{"compound": "inward hopping of B at the Ru (10-10) facet", "system": "B coverage 1.4 × 10¹⁴ cm⁻², on-surface → subsurface (to 2.15 Å depth), lowest-energy site for each", "method": "RPBE on rescaled rev-vdW-DF2 geometries", "remark": "not checked against measurements", "overall classical barrier height (ZPE excluded) [eV]": 1.41}
{"compound": "bare Al(111)", "system": "C atom (in C11H10Co2O5; bonded to 2 C and 2 Co) of the adsorbed product of the step CCTBA → CO* + C11H10Co2O5* (CCTBA dissociates at its Co-C bond), coverage 0.91 per nm²", "method": "RPBE ΔSCF on r2SCAN+rVV10 geometries", "remark": "its lab check passed, but had no case like this; the product may have lower forms; a charge-transfer final state, so the main line may lie higher", "BE(C 1s) relative to the Fermi edge with single-line experimental calibration [eV]": 284.26}
{"compound": "an extra Y atom in amorphous SiOₓ with x = 1.5", "system": "charge +2, Fermi level at mid-gap, mean over cells' lowest sites", "method": "PBEsol on r2SCAN geometries", "remark": "not checked against measurements; the glass is a bond-switching model; the glass settled further in some cells; charge or spin leaves the guest in some cells", "heat of solution relative to bulk Y [eV]": 1.43, "solution energy referenced to the isolated Y atom [eV]": -3.18}
{"compound": "fluorinated (1-102) surface of α-Al2O3, with 8.2 terminal and 8.2 bridging F per nm²", "system": "recoil ejection of AlF from the surface, outward normal recoil of the entire AlF group, E = 15.79 eV (3 Al-O + 2 Al-F bonds to the substrate, Al depth 1.57 Å from the topmost atom), 1.22 nm² lateral cell, 0 K, 1 trajectory", "method": "r2SCAN molecular dynamics", "pull-back force on AlF at 58.6 fs [eV/Å]": 1.04, "pull-back force on AlF at 70.55 fs [eV/Å]": 0.80, "pull-back force on AlF at 83.02 fs [eV/Å]": 0.67, "pull-back force on AlF at 95.68 fs [eV/Å]": 0.55}
{"compound": "non-crystalline In-Ga oxide of metal composition In:Ga = 3:1", "system": "In atom (bonded to 5 O at 2.04 to 2.21 Å), no defects, quench #8", "method": "LAK on r2SCAN geometries", "remark": "such values missed their lab check, which had only other elements; a learned potential made the glass; the sign means little, as η is near 1", "nuclear quadrupole interaction constant C_Q(¹¹⁵In) [MHz]": -185}
{"compound": "α-cristobalite SiO2(101) surface with 4.9 single silanol groups per nm²", "system": "band of the O-H stretch of OH bonded to Si (one mode per cell) at the reacting site before the step O-Hf(C5H5)(OH)2* + H2O → O-Hf(OH)3* + CpH (earlier: HfCp(NMe2)3 binds at O-H and loses NMe2 as HNMe2, then H2O replaces the grafted group's NMe2 with OH, releasing HNMe2 (twice)), lateral cell size 1.6 nm²", "method": "rev-vdW-DF2", "mean internuclear distance r of the bonds taking part in the stretch [Å]": 0.976}
{"compound": "ordered Hf0.5Zr0.5O2", "space_group": "#2", "system": "Sr incorporated on the Hf sublattice, ordered phase of the alloy", "method": "HSE06 hybrid DFT", "remark": "a charge may not be stable; the host's gap may be too narrow", "(-2/0) thermodynamic transition level above the valence band edge [eV]": 1.27, "(-2/0) thermodynamic transition level below the conduction band edge [eV]": 4.18}
{"compound": "Ge-site-doped SiGe (F-43m) with 7.3×10²⁰ Mn atoms per cm³ (3.12% of that sublattice)", "system": "ordered alloy supercell, periodic charge-neutral doping, pristine r2SCAN lattice constants, SOC not included", "method": "TASK on r2SCAN geometries", "remark": "not checked against measurements; its carriers are neither clearly free nor bound", "ΔE_CBM (doped minus undoped, host cores aligned) [eV]": 0.035, "unfolded weight at the conduction band edge Ec [%]": 86, "Mn character of the CBM [%]": 12, "CBM exchange splitting ΔEex (minority − majority) [eV]": -0.144}
{"compound": "7-cation-layer free-standing (0001) slab of hexagonal wurtzite ZnO (P63mc)", "system": "2×2 cell, adsorbates: OH⁻ (positive face) and H⁺ (negative face), coverage 2 per 36 Å² on each face", "method": "one-shot HSE06 on r2SCAN+rVV10 orbitals and geometries", "remark": "not checked against measurements; sensitive to the arrangement of H; the k-mesh can miss a band edge", "ionization energy (IE) of the surface toward which the polarization points [eV]": 5.31, "ionization energy of the negative polar surface [eV]": 5.73, "P+ surface electron affinity [eV]": 2.72, "depth of the conduction band minimum below the vacuum level of the negative polar face [eV]": 3.14, "computed bandgap (counting any surface states) [eV]": 2.6}
{"compound": "non-crystalline In-Zn oxide of metal composition In:Zn = 1:2", "system": "O atom (bonded to 1 In and 3 Zn; 3.26 Å from the defect) at an O vacancy (charge 0; the missing O was bonded to 4 Zn; nearest metals Zn at 1.4 Å, Zn at 1.6 Å, Zn at 1.7 Å, Zn at 2.3 Å and Zn at 3.1 Å)", "method": "HSE06 on r2SCAN geometries", "remark": "such values missed their lab check; a learned potential made the glass", "¹⁷O C_Q [MHz]": 3.28}
{"compound": "amorphous-phase GeO2", "system": "reaction Ge-O + HBr → Ge-Br + H-O of one molecule with one Ge-O bond, one bond selected for low ETS, r = 1.75 Å, CN(attacked Ge) = 4 O, CN(leaving O) = 2 Ge, θ(Ge–O–Ge) = 127°", "method": "r2SCAN on r2SCAN+rVV10 geometries", "remark": "barely checked against measurements; a learned potential made the glass; probably about 0.2 eV too low, to judge by coupled cluster on molecules; the highest of 2 saddles", "energy of the transition state with respect to the separated reactants (free molecule and glass) [eV]": 0.21, "activation energy Ea from the lowest-energy pre-reaction state at the bond [eV]": 0.46}
{"compound": "rutile O2Ti", "system": "Tc incorporated on the Ti sublattice, μ_tot(q = +1) = 2 μB, μ_tot(q = 0) = 3 μB", "method": "HISS", "remark": "depends on the cell's size; such values missed their lab check", "emission FWHM at 0 K for electron capture in charge state +1 [eV]": 0.59}